First-principles data

Task: estimate the HSE06 on r2SCAN+rVV10 geometries result for a slab model of the tetragonal HfO2 (110) surface (P42/nmc, free-standing, 8 cation layers) (indices based on a 3.6 × 3.6 × 5.2 Å unit cell, bare surfaces) (remark: not checked against measurements).
Answer: ΔE_bulk of the parent phase relative to the m-phase (P21/c) 154.7 meV per cation